Computed values

compound	space group	system	theory	work function [eV]
Sc6GeS3	P21/m	(30-1) surface	r²SCAN	3.2
LiPdGa2	Fm-3m	(111) surface	r²SCAN	3.5
rhombohedral Bi2 Se4 Tl1(0001) slab	R$\bar{3}$m	-	r2SCAN+rVV10	5.8
Sc5S7	C2/m	(101) surface	PBEsol	4.5
hexagonal Fe6 Ge6 Zr1(10$\bar{1}$1) slab	P6/mmm	-	r²SCAN	4.6
YZrPd6	P4/mmm	(111) surface	r²SCAN	4.1
monoclinic Pt6 Si5(100) slab	P2$_1$/m	-	RPBE	4.5
monoclinic Cu1 Ni1 Zr2(10$\bar{1}$) slab	P2$_1$/m	no spin	r²SCAN	3.6
rhombohedral N2 Sm1 Th1(10$\bar{1}$7) slab	R$\bar{3}$m	-	r²SCAN	2.4
monoclinic Ba3 Bi4 Mg2(001) slab	C2/m	-	r2SCAN+rVV10	3.3
C15 YIr2	Fd-3m	(111) surface	r²SCAN	3.0
monoclinic Cu3 Pd4(310) slab	C2/m	-	r²SCAN	4.9
Fe4RhGa2	R-3m	(10-17) surface	r²SCAN	4.7
monoclinic Hf1 O1 Zr4(11$\bar{3}$) slab	C2/c	-	r²SCAN	3.3
orthorhombic Ag4 Ga4 Hf3(010) slab	Immm	-	r²SCAN	4.4
LiNi4Al3	P4/mmm	(104) surface, no spin	r²SCAN	4.5
hexagonal ordered Zr$_{0.25}$Ti$_{0.75}$(21$\bar{3}$0) slab	P6$_3$/mmc	-	r²SCAN	3.4
hexagonal Be1 Si1 Zr1(10$\bar{1}$2) slab	P6$_3$/mmc	-	r²SCAN	4.4
orthorhombic Hf4 N5 Na1(010) slab	Immm	-	r²SCAN	1.8
orthorhombic S2 Sc3 Se1(010) slab	Immm	-	r2SCAN+rVV10	2.9
ScTaGe	P4/nmm	(001) surface	PBEsol	2.8
Nb4CoSi	P4/mcc	(201) surface, no spin	r²SCAN	4.0
orthorhombic Cu1 Fe2 Ge2(012) slab	Pmma	-	r²SCAN	4.7
Nb8Re	I4/mmm	(301) surface	r²SCAN	4.5
cubic USb (uranium monoantimonide)	Pm$\bar{3}$m	(110) surface plane	r²SCAN	3.9
orthorhombic Ir2 Si1(111) slab	Pnma	-	r²SCAN	5.1
tetragonal Cu1 Pd2 Zr1(110) slab	I4/mmm	-	r²SCAN	4.0
monoclinic Hf4 O1(001) slab	P2/m	-	r2SCAN+rVV10	4.2
orthorhombic gadolinium nickelate(001) slab	-	-	r²SCAN	5.5
orthorhombic Ca3 Cu1 Pd2(100) slab	Pnma	-	r²SCAN	2.6
L12 FePd$_3$(111) slab	Pm$\bar{3}$m	-	r²SCAN	4.9
hexagonal Pa1 Pt3(10$\bar{1}$3) slab	P6$_3$/mmc	-	r²SCAN	4.5